Simulation summary

With DFT-r2SCAN, we obtain for N_O near the a-HfO₂/a-InGaZn₄O₇ interface (6.7 Å into the amorphous InGaZn4O7 from interface 1) (remark: one site in one model; the glass itself may hold the carrier; includes a wider rearrangement of the stack; an unsure charge correction; its depth differs with its charge; the same calculation in HSE06 missed its lab check) a (+5/-1) charge transition level above the VBM of amorphous InGaZn₄O₇ of 0.92 eV.
With TASK, we obtain for near-interfacial N_i defect in an a-Al₂O₃/a-InGaZn₄O₇ stack (1.7 Å into the amorphous InGaZn4O7 from interface 1, bonded to 1 Al + 2 O at charge +3, bonded to 1 O + 3 Zn at charge -1) (remark: one site in one model; the glass itself may hold the carrier; not converged with the cell's size; its depth differs with its charge; the same calculation in HSE06 missed its lab check) a (+3/+2) charge transition level above the VBM of amorphous InGaZn₄O₇ of 0.60 eV and a (+2/0) charge transition level above the VBM of amorphous InGaZn₄O₇ of 1.58 eV.